According to vdW-DF3-opt2, DyHO (R-3m) has a density of 7.92 g/cm³ and an energy above competing phases of 11 meV/atom.
According to DFT (r2SCAN), ordered Ba0.25Sr0.75TiO3 (P4/mmm) has a density of 5.36 g/cm³, an energy above competing phases of 4 meV/atom and a cohesive energy of 6.45 eV/atom.
At the r²SCAN+rVV10 level, Ca2SnO4 (Pbam) shows a density of 4.84 g/cm³, an energy above competing phases of -25 meV/atom and a cohesive energy of 5.54 eV/atom.
According to r²SCAN+rVV10, Ba3Si4P6 (P2_1/m) has a density of 3.77 g/cm³, an energy above competing phases of -1 meV/atom and a cohesive energy of 4.46 eV/atom.
According to r²SCAN+U, BaNd2CoO5 (Immm) has a density of 6.93 g/cm³ and an energy above competing phases of -28 meV/atom.
According to DFT (r2SCAN), PmMg2Ir (Cmcm) has a density of 7.22 g/cm³, an energy above competing phases of 15 meV/atom and a states at Fermi level of 0.57 per eV per atom.
At the DFT (r2SCAN) level, Sr4PtO6 (R-3c) shows a density of 6.52 g/cm³, an energy above competing phases of -83 meV/atom and a cohesive energy of 5.21 eV/atom.
At the DFT (r2SCAN) level, Pr24Mg7Ga (P4/mmm) (NM calculation) shows a density of 5.85 g/cm³ and a states at Fermi level of 1.068 per eV per atom.
At the DFT (r2SCAN) level, Tm2MoO6 (C2/c) shows a density of 8.03 g/cm³ and an energy above competing phases of -34 meV/atom.
At the r²SCAN+rVV10 level, MgP2N4 (I-4) shows a density of 3.15 g/cm³, an energy above competing phases of -74 meV/atom and a cohesive energy of 4.92 eV/atom.
At the r²SCAN+rVV10 level, Ba2Ag2HfSe5 (C2/m) shows a density of 6.71 g/cm³, an energy above competing phases of 30 meV/atom and a cohesive energy of 4.56 eV/atom.
In the lab, BaGeO3 (hexagonal) shows a density of 4.73 g/cm³. At the DFT (r2SCAN) level, pseudowollastonite-type BaGeO3 (C2/c) shows a density of 4.68 g/cm³, an energy above competing phases of -32 meV/atom and a cohesive energy of 5.39 eV/atom.
According to DFT (r2SCAN), MgGe(BO3)2 (R-3) has a density of 4.10 g/cm³, an energy above competing phases of -5 meV/atom and a cohesive energy of 5.95 eV/atom.
Measurements on SrSc2O4 (Pnma) find a density of 4.59 g/cm³. At the DFT (r2SCAN) level, SrSc2O4 (Cmcm) shows a density of 4.56 g/cm³, an energy above competing phases of 32 meV/atom and a cohesive energy of 6.65 eV/atom.
At the DFT (r2SCAN) level, BaAu2Ga2 (Pnma) shows a density of 9.67 g/cm³, an energy above competing phases of 14 meV/atom, a cohesive energy of 3.52 eV/atom and a states at Fermi level of 0.57 per eV per atom.
According to r²SCAN+rVV10, Cu2MgSiTe3S (Cm) has a density of 4.97 g/cm³, an energy above competing phases of 88 meV/atom and a cohesive energy of 3.59 eV/atom.
At the DFT (r2SCAN) level, CdBe2Se3 (Cmc2_1) shows a density of 4.99 g/cm³, an energy above competing phases of 24 meV/atom and a cohesive energy of 3.57 eV/atom.
At the DFT (r2SCAN) level, GaTi8N4 (I4/m) shows a density of 5.20 g/cm³, an energy above competing phases of 49 meV/atom, a cohesive energy of 5.96 eV/atom and a states at Fermi level of 0.51 per eV per atom.
According to r²SCAN+rVV10, Ca3Ni2Ga9 (Immm) has a density of 5.89 g/cm³, an energy above competing phases of 59 meV/atom, a cohesive energy of 3.61 eV/atom and a states at Fermi level of 0.34 per eV per atom.
According to DFT (r2SCAN), Sc5Pt3 (P6_3/mcm) has a density of 8.66 g/cm³, an energy above competing phases of 29 meV/atom, a cohesive energy of 5.73 eV/atom and a states at Fermi level of 0.91 per eV per atom.
At the r²SCAN+rVV10 level, RbCd(NO2)3 (R3) shows a density of 3.72 g/cm³, an energy above competing phases of 98 meV/atom and a cohesive energy of 3.82 eV/atom.
According to r²SCAN+rVV10, ordered LaI0.5Cl2.5 (Pm) has a density of 4.29 g/cm³, an energy above competing phases of 21 meV/atom and a cohesive energy of 4.70 eV/atom.
At the hybrid DFT (HSE06) level, SrNd2Al2O7 (I4/mmm) shows a density of 6.45 g/cm³ and an energy above competing phases of -10 meV/atom.
According to DFT (r2SCAN), RbLiCl2 (Cmcm) has a density of 2.53 g/cm³, an energy above competing phases of -4 meV/atom and a cohesive energy of 3.39 eV/atom.
According to r²SCAN+rVV10, Ca16Mg7FeBi16 (P1) has a density of 5.69 g/cm³, an energy above competing phases of 29 meV/atom and a cohesive energy of 3.20 eV/atom.
According to DFT (r2SCAN), ScNbN2 (P63/mmc) has a density of 6.38 g/cm³, an energy above competing phases of -107 meV/atom and a cohesive energy of 6.88 eV/atom.
According to DFT (r2SCAN), Zr5ZnSn3 (P6_3/mcm) has a density of 7.60 g/cm³, a cohesive energy of 5.06 eV/atom and a states at Fermi level of 0.669 per eV per atom.
At the DFT (r2SCAN) level, SrBiO3 (P21/c) shows a density of 7.38 g/cm³, an energy above competing phases of -4 meV/atom and a cohesive energy of 4.49 eV/atom.
According to DFT (r2SCAN), Sr2LaTa3O11 (Imm2) has a density of 7.21 g/cm³, an energy above competing phases of 12 meV/atom and a cohesive energy of 7.05 eV/atom.
At the r²SCAN+rVV10 level, Sn16(AsF3)(BF4)7F25 (Cm) shows a density of 4.20 g/cm³, an energy above competing phases of 18 meV/atom and a cohesive energy of 4.58 eV/atom.
In the lab, BaCe(CO3)2F (R-3m) shows a density of 4.6 g/cm³ (huanghoite). At the r²SCAN+rVV10 level, huanghoite-(Ce) (BaCe(CO3)2F) shows a density of 4.97 g/cm³, an energy above competing phases of 0 meV/atom and a cohesive energy of 6.38 eV/atom.
At the r²SCAN+U level, Al7W8ReO32 (P1) shows a density of 8.03 g/cm³ and an energy above competing phases of 26 meV/atom.